Ba1 Br1 Ca2 I5 (Cm) by PBEsol -> formation energy -1.92 eV per atom
Al1 Bi2 Ga1 (I-42d) by PET-MAD-S 1.6 (machine-learned potential) -> formation energy -0.01 eV per atom